Calculations on Hf on Zr's site next to Ti on Zr's site in monoclinic ZrO2 in P21/c (charge -1, spin 1/2, about C1 symmetry, nucleus: O with 3 Zr at 2.14 to 2.25 Å and 1 Ti at 2.20 Å, 2.2 Å from the atom with the most spin) with DD-PBE0 on HSE06 geometries yield a Fermi contact hyperfine coupling a_iso of ¹⁷O of 2.20 MHz, an anisotropic part b of the ¹⁷O hyperfine interaction (A∥ = a_iso + 2b) of -1.44 MHz, an e²qQ/h for ¹⁷O of -0.57 MHz and a site spin magnetisation (Voronoi-cell integration) of 0.010 electrons. With PBEsol on HSE06 geometries, we obtain for Y on Hf's site next to interstitial Li in monoclinic HfO2 in P21/c (charge +1, spin 1/2, about C1 symmetry, nucleus: O with 2 Hf at 2.01 to 2.09 Å and 1 Y at 2.16 Å, 2.9 Å from the atom with the most spin) (remark: a lower, rearranged state exists) a Fermi contact hyperfine coupling a_iso of ¹⁷O of -3.54 MHz, an anisotropic part b of the ¹⁷O hyperfine interaction (A∥ = a_iso + 2b) of -7.38 MHz, an e²qQ/h for ¹⁷O of 1.54 MHz and a site spin magnetisation (Voronoi-cell integration) of 0.047 electrons. With HSE, we obtain for Ga-site Hg in β-Ga₂O₃ in C2/m, No. 12 (charge 0, spin 1/2, on the Ga site with 6 O at a mean 2.00 Å, about C1 symmetry, nucleus: O with 2 Ga at 1.84 to 1.95 Å and 1 Hg at 2.14 Å, 2.14 Å from the atom with the most spin) a Fermi contact hyperfine coupling a_iso of ¹⁷O of -42.8 MHz, an anisotropic part b of the ¹⁷O hyperfine interaction (A∥ = a_iso + 2b) of -39.3 MHz, an e²qQ/h for ¹⁷O of 6.87 MHz, an EFG asymmetry parameter η of 0.54, a site spin magnetisation (Voronoi-cell integration) of 0.233 electrons and a l = 0 projected spin population in the atom's PAW sphere of 0.007 electrons. With HSE, we obtain for the C–Sr complex (C_O–Sr_Hf) in hafnium zirconium oxide HfZrO₄ in Pc, No. 7 (polar orthorhombic phase, Hf and Zr in alternate (001) planes, charge +1, spin 1/2, on the O site with 2 Hf and 2 Zr at a mean 2.19 Å, about C1 symmetry, nucleus: O with 1 C at 1.38 Å, 2 Hf at 2.14 to 2.56 Å and 1 Zr at 2.31 Å, 1.38 Å from the atom with the most spin) (remark: this charge is never the stable one) a Fermi contact hyperfine coupling a_iso of ¹⁷O of -8.89 MHz, an anisotropic part b of the ¹⁷O hyperfine interaction (A∥ = a_iso + 2b) of -15.4 MHz, an e²qQ/h for ¹⁷O of -6.76 MHz, an EFG asymmetry parameter η of 0.49, a site spin magnetisation (Voronoi-cell integration) of 0.090 electrons and a l = 0 projected spin population in the atom's PAW sphere of 0.001 electrons. Calculations on Ge-site Cu in rutile GeO₂ (charge 0, spin 3/2, about Cs symmetry, nucleus: O with 2 Ge at 1.84 to 1.86 Å and 1 Cu at 1.90 Å, 1.9 Å from the atom with the most spin) with HSE yield a Fermi contact hyperfine coupling a_iso of ¹⁷O of -23.7 MHz, an anisotropic part b of the ¹⁷O hyperfine interaction (A∥ = a_iso + 2b) of -10.4 MHz, an e²qQ/h for ¹⁷O of 8.66 MHz, an EFG asymmetry parameter η of 0.19, a site spin magnetisation (Voronoi-cell integration) of 0.173 electrons and a l = 0 projected spin population in the atom's PAW sphere of 0.009 electrons. With PBEsol on HSE06 geometries, we obtain for the N–vacancy complex (N_O–v_Mg) in magnesium oxide MgO (charge +1, spin 1, about Cs symmetry, nucleus: O with 5 Mg at 2.00 to 2.07 Å, 2.97 Å from the atom with the most spin) a Fermi contact hyperfine coupling a_iso of ¹⁷O of -2.00 MHz, an anisotropic part b of the ¹⁷O hyperfine interaction (A∥ = a_iso + 2b) of -1.96 MHz, an e²qQ/h for ¹⁷O of 0.89 MHz and a site spin magnetisation (Voronoi-cell integration) of 0.021 electrons. Calculations on La on Al's site next to Y on Al's site in alpha-Al2O3 in R-3c (charge +1, spin 1/2, about C1 symmetry, nucleus: O with 4 Al at 1.86 to 1.98 Å, 2.61 Å from the atom with the most spin) with PBEsol on HSE06 geometries yield a Fermi contact hyperfine coupling a_iso of ¹⁷O of -1.83 MHz, an anisotropic part b of the ¹⁷O hyperfine interaction (A∥ = a_iso + 2b) of -4.97 MHz, an e²qQ/h for ¹⁷O of 2.03 MHz and a site spin magnetisation (Voronoi-cell integration) of 0.029 electrons. With DD-PBE0 on HSE06 geometries, we obtain for the S–O complex (S_Ge–Oᵢ) in Ge (at the measured lattice, charge +1, spin 1/2, about C1 symmetry, nucleus: O with 2 Ge at 1.76 to 1.80 Å, part of the defect, 3.68 Å from the atom with the most spin) a Fermi contact hyperfine coupling a_iso of ¹⁷O of -2.26 MHz, an anisotropic part b of the ¹⁷O hyperfine interaction (A∥ = a_iso + 2b) of -0.57 MHz, an e²qQ/h for ¹⁷O of -6.72 MHz and a site spin magnetisation (Voronoi-cell integration) of 0.006 electrons. Calculations on Ge on Y's site next to a vacancy of Y in cubic Y2O3 in Ia-3 (charge -1, spin 1/2, on the Y site with 6 O at a mean 2.28 Å and the Y site with 6 O at a mean 2.28 Å, about C1 symmetry, nucleus: O with 4 Y at 2.20 to 2.33 Å, 2.89 Å from the atom with the most spin) with HSE (remark: this charge is never the stable one) yield a Fermi contact hyperfine coupling a_iso of ¹⁷O of -6.79 MHz, an anisotropic part b of the ¹⁷O hyperfine interaction (A∥ = a_iso + 2b) of -4.77 MHz, an e²qQ/h for ¹⁷O of 0.71 MHz, an EFG asymmetry parameter η of 0.59, a site spin magnetisation (Voronoi-cell integration) of 0.025 electrons and a l = 0 projected spin population in the atom's PAW sphere of 0.001 electrons. With PBEsol on HSE06 geometries, we obtain for the B–O complex (B_Si–O_N) in sinoite (Si₂N₂O) (charge +1, spin 1/2, about C1 symmetry, nucleus: O with 1 B at 1.35 Å and 1 Si at 1.66 Å, 2.47 Å from the atom with the most spin) a Fermi contact hyperfine coupling a_iso of ¹⁷O of -5.42 MHz, an anisotropic part b of the ¹⁷O hyperfine interaction (A∥ = a_iso + 2b) of -5.17 MHz, an e²qQ/h for ¹⁷O of -5.65 MHz and a site spin magnetisation (Voronoi-cell integration) of 0.031 electrons. With r²SCAN on HSE06 geometries, we obtain for Ti-site Ir in rutile TiO₂ (charge +3, spin 1, about D2h symmetry, nucleus: O with 1 Ir at 1.88 Å and 2 Ti at 2.09 Å, 1.88 Å from the atom with the most spin, mean of 4 alike) (remark: the ground state is unsure; in a test radical the isotropic part was over 25% off the all-electron value) a Fermi contact hyperfine coupling a_iso of ¹⁷O of -13.7 MHz and an anisotropic part b of the ¹⁷O hyperfine interaction (A∥ = a_iso + 2b) of 9.41 MHz. Calculations on B on Si's site next to a vacancy of O in HfSiO4 in I41/amd (charge +2, spin 1/2, about Cs symmetry, nucleus: O with 1 B at 1.41 Å and 1 Hf at 2.25 Å, with the most spin) with PBEsol on HSE06 geometries yield a Fermi contact hyperfine coupling a_iso of ¹⁷O of -22.4 MHz, an anisotropic part b of the ¹⁷O hyperfine interaction (A∥ = a_iso + 2b) of -74.0 MHz, an e²qQ/h for ¹⁷O of -3.81 MHz and a site spin magnetisation (Voronoi-cell integration) of 0.477 electrons. With r²SCAN on HSE06 geometries, we obtain for the Ge–Hf complex (Ge_Si–Hf_Si) in alpha-quartz SiO₂ in P3₂21, No. 154 (charge -1, spin 1/2, about C1 symmetry, nucleus: O with 1 Ge at 1.79 Å and 1 Hf at 1.92 Å, 1.79 Å from the atom with the most spin) (remark: a lower, rearranged state exists; in a test radical the isotropic part was over 25% off the all-electron value) a Fermi contact hyperfine coupling a_iso of ¹⁷O of -12.0 MHz and an anisotropic part b of the ¹⁷O hyperfine interaction (A∥ = a_iso + 2b) of -4.57 MHz. Calculations on the N–N complex (N_O–N_O) in A-La₂O₃ (charge +3, spin 1/2, on the O site with 4 La at a mean 2.39 Å and the O site with 4 La at a mean 2.39 Å, about Ci symmetry, nucleus: O with 6 La at 2.35 to 2.87 Å, 4.58 Å from the atom with the most spin, mean of 2 alike) with r²SCAN on HSE06 geometries (remark: in a test radical the isotropic part was over 25% off the all-electron value) yield a Fermi contact hyperfine coupling a_iso of ¹⁷O of -1.00 MHz and an anisotropic part b of the ¹⁷O hyperfine interaction (A∥ = a_iso + 2b) of -0.83 MHz.